Computed values

Compound & Symmetry & Case & Theory & Remark & Energy of formation [eV per atom] \\
\hline
Cu2InBSe4 & I-4 & - & PET-MAD-S 1.6 (machine-learned potential) & - & -0.36 \\
AgIrNbPt & Pmmm, orthorhombic & - & PBEsol+SOC & doubtful: it includes the strain energy of another functional's geometry & -0.14 \\
HgInPSe & R3m, rhombohedral & - & r2SCAN & - & -0.32 \\
ordered Mg$_{0.75}$Zn$_{0.25}$Te & Pmm2, orthorhombic & - & WC & - & -0.68 \\
Ag$_2$BaCaZn$_2$ & P$\bar{3}$m1, trigonal & - & LDA & - & -0.26 \\
NiGaSn & F-43m & - & HSE06 & doubtful: it includes the strain energy of another functional's geometry & -0.31 \\
InRh$_2$Sn & P4/mmm, tetragonal & - & BEEF-vdW & - & -0.37 \\
B$_2$TiW & Amm2, orthorhombic & - & HSE06 & - & -0.87 \\
Ca$_2$Cu$_3$ & P$\bar{3}$m1, trigonal & - & PET-MAD-S 1.6 (machine-learned potential) & - & -0.07 \\
CdSSe$_2$Zn$_2$ & Cc, monoclinic & - & LDA & doubtful: it includes the strain energy of another functional's geometry & -0.66 \\
BaS$_3$Ti & P4mm, tetragonal & - & r2SCAN+D3(BJ) & - & -2.00 \\
BaGa$_2$Pd$_3$ & P6/mmm, hexagonal & - & HSE06 & - & -0.89 \\
Cd$_6$MgS$_7$ & R3m, rhombohedral & - & AM05 & doubtful: it includes the strain energy of another functional's geometry & -0.68 \\
InSi$_2$Zr & P4/mmm, tetragonal & - & PET-OMAD-S (machine-learned potential) & - & -0.20 \\
Ga$_2$S$_4$Zn & C2/m, monoclinic & - & BEEF-vdW & - & -0.72 \\
Ba2CuZn & R3m & - & optPBE-vdW & - & -0.19 \\
As$_2$Li$_2$MgZn & P$\bar{4}$m2, tetragonal & 2/2 SL & LDA & doubtful: it includes the strain energy of another functional's geometry & -0.62 \\
AsRbSn & R3m, rhombohedral & - & RPA@r2SCAN & - & -0.45 \\
Pb2ZnO2Cl2 & C2/m & - & BEEF-vdW & - & -1.37 \\
Al2HfZn3 & P4/mmm & - & MS2 & doubtful: it includes the strain energy of another functional's geometry & -0.07 \\
Sc3GaO6 & R-3 & - & SevenNet-l3i5+D3(BJ) (machine-learned potential) & - & -3.20 \\
V3ZnC2 & P63/mmc & - & HSE06 & - & -0.56 \\
ClCsF$_6$ & R$\bar{3}$m, rhombohedral & - & RPA@r2SCAN & - & -1.06 \\
C$_5$TaTi$_4$ & I4/m, tetragonal & - & MS-PBEl & doubtful: it includes the strain energy of another functional's geometry & -0.89 \\
MoS$_4$Zr & Pmmn, orthorhombic & - & HSE06 & doubtful: it includes the strain energy of another functional's geometry & -1.09 \\
ordered Cd$_{0.625}$Hg$_{0.375}$S & P3m1, trigonal & - & PBEsol & - & -0.48 \\
Ge$_4$S$_2$SeTe & Cm, monoclinic & - & MACE-MPA-0 (machine-learned potential) & - & -0.17 \\
S$_2$Sc$_2$Se$_2$Sn & Cm, monoclinic & - & HSE06 & - & -1.55 \\
GaGeMo$_4$ & P4/mmm, tetragonal & - & PBEsol & - & -0.08 \\
HNa$_2$P & I4mm, tetragonal & - & MS2 & - & -0.40 \\
In$_3$La$_2$ScTe$_6$ & Cm, monoclinic & - & r2SCAN & - & -1.13 \\
VTiSiC3 & P3m1 & - & PBEsol & - & 0.00 \\